Calculations on trigonal Nb3TiC2Sn2 (space group P3m1, No. 156) with PET-OMAD-S (machine-learned potential) yield a formation enthalpy of -0.61 eV atom⁻¹.
With r2SCAN, we obtain for trigonal AgNi3Au3In3 intermetallic (space group P3m1, No. 156) a formation enthalpy of -0.05 eV atom⁻¹.
Experimentally, RuSi (phase not stated) has a formation enthalpy of -67 kJ/mol, or -0.347 eV/atom (298 K). Calculations on cubic ruthenium monosilicide (space group Fm-3m, No. 225) with PBEsol yield a formation enthalpy of 0.01 eV atom⁻¹.
Calculations on monoclinic BaAg2TiSSe3 (space group Cm, No. 8) with LDA (remark: doubtful: it includes the strain energy of another functional's geometry) yield a formation enthalpy of -0.93 eV atom⁻¹.
Calculations on Mg2In6N (space group Fm-3m) with r2SCAN yield a formation enthalpy of 0.18 eV atom⁻¹.
With HSE06, we obtain for CdGa4Sb4Se (space group Cm) a formation enthalpy of -0.34 eV atom⁻¹.
With PBEsol, we obtain for orthorhombic VMnIrRh intermetallic (space group Pmmm, No. 47) (remark: doubtful) a formation enthalpy of -0.37 eV atom⁻¹.
With r2SCAN, we obtain for TiZnAu (space group I4mm) a formation enthalpy of -0.34 eV atom⁻¹.
Calculations on Fe2BiSbO8 (space group Immm) with PBEsol yield a formation enthalpy of -1.18 eV atom⁻¹.
Calculations on TaMoIr2Co4 (space group Cmmm) with SevenNet-l3i5 (machine-learned potential) yield a formation enthalpy of -0.22 eV atom⁻¹.
Calculations on orthorhombic magnesium indium oxide (space group Cmce, No. 64) with AM05 (remark: doubtful: it includes the strain energy of another functional's geometry) yield a formation enthalpy of -1.75 eV atom⁻¹.
Calculations on orthorhombic Pb2SnHf3O9 (lead tin hafnium oxide) (space group Cmmm, No. 65) with LDA yield a formation enthalpy of -2.92 eV atom⁻¹.
Calculations on tetragonal ordered Ta0.8Nb0.2Mo (space group P4/mmm, No. 123) with vdW-DF-C09 (remark: doubtful: it includes the strain energy of another functional's geometry) yield a formation enthalpy of -0.18 eV atom⁻¹.
With PBEsol, we obtain for tetragonal Sr2ZrO2S2 (space group I4/mmm, No. 139) a formation enthalpy of -2.72 eV atom⁻¹.
With WC, we obtain for trigonal PtIrCu2Al6 intermetallic (space group P3m1, No. 156) (remark: doubtful: it includes the strain energy of another functional's geometry) a formation enthalpy of -0.60 eV atom⁻¹.
Calculations on trigonal CsLaCdCl6 (cesium lanthanum cadmium chloride) (space group P312, No. 149) with HSE06 yield a formation enthalpy of -2.04 eV atom⁻¹.
With r2SCAN+rVV10, we obtain for monoclinic In8Al2As8BiSb (space group Pm, No. 6) (remark: doubtful: it includes the strain energy of another functional's geometry) a formation enthalpy of -0.31 eV atom⁻¹.
Calculations on cubic Rh21B6Sn2 (space group Fm-3m, No. 225) with PBEsol yield a formation enthalpy of -0.28 eV atom⁻¹.
Calculations on trigonal W2Co8NiGa intermetallic (space group P3m1, No. 156) with PBEsol yield a formation enthalpy of 0.01 eV atom⁻¹.
With HSE06, we obtain for orthorhombic ordered Ba0.25Ca0.75S (space group Cmmm, No. 65) (P-1 order) a formation enthalpy of -2.24 eV atom⁻¹.
Calculations on monoclinic Ag2ZnSiSTe3 (space group Cm, No. 8) with HSE06 (remark: doubtful: it includes the strain energy of another functional's geometry) yield a formation enthalpy of -0.32 eV atom⁻¹.
With HSE06, we obtain for tetragonal Ba2CaSe2F2 (space group P-4m2, No. 115) a formation enthalpy of -2.94 eV atom⁻¹.
With r2SCAN, we obtain for triclinic ordered Mo0.25W0.75Rh2 (space group P-1, No. 2) a formation enthalpy of -0.25 eV atom⁻¹.
With PET-OMat-S (machine-learned potential), we obtain for monoclinic Mo4CrW5Co2 intermetallic (space group C2/m, No. 12) a formation enthalpy of 0.25 eV atom⁻¹.
Calculations on rhombohedral Ga4B3Sb7 (space group R3, No. 146) with MACE-MPA-0 (machine-learned potential) yield a formation enthalpy of 0.16 eV atom⁻¹.
Calculations on GaAlO3 (space group Pnma) with r2SCAN yield a formation enthalpy of -2.63 eV atom⁻¹.
With LDA, we obtain for trigonal NbMoSi2C4 (space group P3m1, No. 156) (remark: doubtful: it includes the strain energy of another functional's geometry) a formation enthalpy of 0.25 eV atom⁻¹.
With rVV10, we obtain for monoclinic C12H16ZnN2S8 (space group C2/m, No. 12) a formation enthalpy of -0.08 eV atom⁻¹.
Calculations on Pt3ZrTeSe7 (space group P3m1) with HSE06+D3(BJ) (remark: doubtful: it includes the strain energy of another functional's geometry) yield a formation enthalpy of -0.71 eV atom⁻¹.
With PBEsol, we obtain for rhombohedral Mg2ScAu2Ga2 intermetallic (space group R-3m, No. 166) a formation enthalpy of -0.59 eV atom⁻¹.
Calculations on tetragonal Rb2NaNbO4 (rubidium sodium niobium oxide) (space group I-42m, No. 121) with PBEsol yield a formation enthalpy of -2.15 eV atom⁻¹.
Calculations on orthorhombic MoCr2Ge (molybdenum chromium germanide) (space group Ama2, No. 40) with PBEsol yield a formation enthalpy of -0.14 eV atom⁻¹.